Computed values

gas-phase dissociation TaCl4(StBu)⁻ → TaCl3(StBu) + Cl⁻ by ωB97M-V//ωB97X-D3(BJ) (remark: not checked against measurements) -> dissociation energy at 0 K 2.47 eV